Simulation summary

compound	space group	system	theory	remark	result
LaNi3GaB	P-31m	neutral Ga-on-B antisite, 36-atom cell	PBEsol	-	density of states within about 0.4 eV of the Fermi level 0.645 states/eV per atom
Ti5Mn4Co	P4/mmm	(110) facet, film 8.3 angstroms in thickness	r²SCAN	doubtful	magnetic moment 0.67 μB/atom
Ti12AgIn3	P4/mmm	neutral vacant Ti site (site 1 of 5), supercell size: 32 atoms	r²SCAN	-	density of states within about 0.4 eV of the Fermi level 1.247 states/eV per atom
Ca4In2O	I41/amd	(001) surface, 20.5 Å film	HSE06	-	density of states within about 0.2 eV of the Fermi level 0.483 states/eV per atom
Ti5O2	C2/c	(001) facet, film 13.4 angstroms in thickness	MACE-MPA-0 (machine-learned potential)	-	surface energy 1.86 J/m2
ScZr4N5	I4/m	(110) facet, film 20.3 angstroms in thickness	HSE06	-	theoretical band gap 0.00 eV
Y2BiTe	R-3m	neutral vacant Te site, supercell size: 28 atoms	HISS	-	density of states within about 0.4 eV of the Fermi level 0.365 states/eV per atom
Sc10In3Te3	P-62m	substitutional Al impurity at the In site, 1 out of 6	PBEsol	-	substitution energy 0.20 eV
MgLa2Ni3Sb4	P-4m2	neutral Mg-on-Sb antisite (site 3 of 3), 30-atom supercell, referenced to the pure elements	MS-B86bl	doubtful: it includes the strain energy of another functional's geometry	formation energy 2.08 eV
Ga5Al2Sb7	P1	neutral Sb vacancy (site 3 of 4), 28-atom cell	HSE06	-	theoretical gap between filled and empty levels 0.000 eV
N5S5Cl	C2/c	substitutional C impurity at the N site (site 1 of 3), 1 out of 20	r²SCAN0	-	theoretical gap between filled and empty levels 1.929 eV; net spin moment of the cell 1 μB; largest spin moment on one atom 0.256 μB
cubic SrTiO3	-	substitutional Ce impurity at the Ti site, 1 out of 8	PBEsol	-	lattice constant a 3.958 Å; mean distance from the doped site to its 6 nearest neighbours 2.115 Å; change in volume per atom 5.279 %